Task: estimate the r²SCAN result for the (100) surface of CoNi2Si6 [C2/m] (5.7 Å film) (remark: doubtful).
Answer: electronic density of states near the Fermi level (within about 0.2 eV) 0.449 states/eV per atom